compound	system	theory	remark	harmonic wavenumber of the band's lowest mode [cm-1]	harmonic wavenumber of the band's highest mode [cm-1]
otherwise hydrogen-covered silicon (110) face	band of the bend of SiH bonded to three Si (2 modes per cell) beside the reacting site before the step SnH4(g) → SnH3* + H* (at two bonded surface atoms (bare Si and bare Si)), lateral cell size 1.3 nm²	r2SCAN+rVV10	-	619	632
bare Ru(0001)	band of the rock of CH3 bonded to C (mixed with the C-C stretch of CH3 bonded to C; the 3rd highest in wavenumber of 5 such; 4 modes per cell) at the reacting site after the step SiH3(NiPr2) → SiH3* + NiPr2*, 1.0 nm² cell	r2SCAN+rVV10	such values missed their lab check in r2SCAN+rVV10; the product may have lower forms	896	943
otherwise hydrogen-covered germanium (110) face	band of the Ge-H stretch of GeH bonded to three Ge (2 modes per cell) beside the reacting site before the step H2S(g) → SH* + H* (at two bonded surface atoms (bare Ge and bare Ge)), lateral cell size 1.4 nm²	r2SCAN+rVV10	-	2020	2042
hydroxylated (101) face of α-cristobalite SiO2 with 4.9 OH nm⁻² present as single silanols	band of the rock of CH3 bonded to O (2 modes per cell) at the reacting site after the step O-H* + Hf(MeCp)2Me(OMe) → O-Hf(MeCp)Me(OMe)* + MeCpH, lateral cell size 1.6 nm²	r2SCAN+rVV10	such values missed their lab check in r2SCAN+rVV10; the product may have lower forms	1172	1184
NH2/NH-terminated β-Si3N4(0001) (6.0 NH2 nm⁻², 6.0 NH nm⁻²)	band of the bend of NH bonded to two Si (mixed with the antisymmetric Si-N stretch of NH bonded to two Si; the higher in wavenumber of 2 such; 2 modes per cell) at the reacting site after the step Mo(CO)6 → Mo(CO)5* + CO, lateral cell size 1.5 nm²	r2SCAN+rVV10	such values missed their lab check in r2SCAN+rVV10; the product may have lower forms	1161	1191
aminated monoclinic HfO2(001) with 3.8 bridging NH2 and 3.8 bridging OH per nm²	band of the rock of CH3 bonded to Si (mixed with the antisymmetric Si-C stretch of CH3 bonded to Si; the 2nd highest in wavenumber of 3 such; 2 modes per cell) at the reacting site after the step N-H* + SiMe3(NMe2) → N-SiMe3* + HNMe2, lateral cell size 1.1 nm²	r2SCAN+rVV10	such values missed their lab check in r2SCAN+rVV10; the product may have lower forms	751	759
InGaZnO4 (amorphous, surface OH: 6.9 nm⁻²)	band of the umbrella of CH3 bonded to C (mixed with the wag of CH2 bonded to C and N; 2 modes per cell) at the reacting site before the step O-SiH2(NEt2)* + H2O → O-SiH2(OH)* + HNEt2 (earlier: SiH2(NEt2)2 binds at O-H and loses NEt2 as HNEt2), lateral cell size 1.2 nm²	r2SCAN+rVV10	such values missed their lab check in r2SCAN+rVV10; one small patch, and a learned potential made the glass	1384	1391
TiN(111), with a full layer of O in the places of the next N, and H on one O in three	band of the antisymmetric deformation of CH3 bonded to Si (6 modes per cell) at the reacting site after the step O-H* + SiMe3(NMe2) → O-SiMe3* + HNMe2, 0.9 nm² cell	r2SCAN+rVV10	such values missed their lab check in r2SCAN+rVV10; an idealized termination; the product may have lower forms	1418	1467
adsorbate-free α-Al2O3(0001)	band of the C-H stretch of CH3 bonded to N (the higher in wavenumber of 2 such; 2 modes per cell) at the reacting site after the step SiMe2(NMe2)2 → SiMe2(NMe2)* + NMe2*, lateral cell size 1.4 nm²	r2SCAN+rVV10	such values missed their lab check in r2SCAN+rVV10; other bonds also changed, which the equation doesn't show; the product may have lower forms	3046	3052
GaN(10-10), with one F on each top Ga and one H on each top N	band of the antisymmetric Ga-N stretch of NH bonded to three Ga (11 modes per cell), lateral cell size 1.0 nm²	r2SCAN+rVV10	less sure, as it couples to atoms that were held	564	620
clean Al(111)	band of the rock of CH3 bonded to N (mixed with the antisymmetric N-C stretch of CH3 bonded to N; the 3rd highest in wavenumber of 3 such; 7 modes per cell) at the reacting site after the step Hf(NMe2)4 → Hf(NMe2)3* + NMe2*, lateral cell size 1.1 nm²	r2SCAN+rVV10	such values missed their lab check in r2SCAN+rVV10; the product may have lower forms	1067	1099
bare GaAs(110) surface with no adsorbates	band of the rock of CH3 bonded to Si (mixed with the antisymmetric Si-C stretch of CH3 bonded to Si; the 3rd highest in wavenumber of 3 such; 3 modes per cell) at the reacting site after the step SiMe3(NMe2) → SiMe3* + NMe2*, lateral cell size 1.4 nm²	r2SCAN+rVV10	the product may have lower forms	681	703
clean Ir(111)	band of the C-C stretch of CH3 bonded to C (2 modes per cell) at the reacting site after the step ZnEt2 → ZnEt* + Et*, lateral cell size 1.0 nm²	r2SCAN+rVV10	such values missed their lab check in r2SCAN+rVV10; noisy force constants; the product may have lower forms	1003	1023